At the HSE06 level, monoclinic VAg4 (C2/m) shows a calculated band gap of 0.00 eV.

According to PBEsol, monoclinic SrLi2Y3S6 (C2/m) has a volume of 21.2 Å³ per atom.

At the r2SCAN level, triclinic Au2CuAlTe4 (P1) shows an energy of formation of -0.20 eV per atom.

According to LDA, Pb3Mg3S2Se4 (P-3m1) has a calculated smallest direct gap of 0.674 eV.

At the r2SCAN level, orthorhombic Cs3KRb2O6 (Imm2) (+2.4% equibiaxial strain in (001), other strain components zero) shows a hole mass (harmonic mean over directions) of 2.436 m_e, an energy relative to the unstrained cell of 4.190 meV/atom and a mean in-plane stress, positive in tension of 1.315 GPa.

According to PBEsol, Ni2AgIn4 (R-3m) has an energy of formation of -0.06 eV per atom.

According to rVV10, C12H4F4Br2O2 (P-1) (remark: without LO-TO splitting) has a top optical phonon of 3130 cm⁻¹.

According to AM05, monoclinic TiAl5TaMn2 (Cm) has a calculated band gap of 0.00 eV.

According to MACE-MPA-0 (machine-learned potential), tetragonal W4Ni (I4/m) (-2% biaxial strain parallel to (001)) has an energy relative to the unstrained cell of 8.605 meV/atom and a mean in-plane stress, positive in tension of -4.368 GPa.

According to LDA, rhombohedral Cs4CrSnBr12 (R-3m) has a calculated band gap of 0.00 eV.

According to MACE-MPA-0 (machine-learned potential), HfZr3O8 (P1) has a bulk modulus of 200 GPa.

At the HSE06 level, hexagonal Ta4Nb3 (P6/mmm) shows a density of states within about 0.2 eV of the Fermi level of 0.653 states/eV per atom, a shear modulus (Hill average) of 54.17 GPa, a Young's modulus (Hill average) of 148.9 GPa, an elastic constant C11 of 269.1 GPa, an elastic constant C12 of 165.9 GPa and an elastic constant C13 of 145.2 GPa.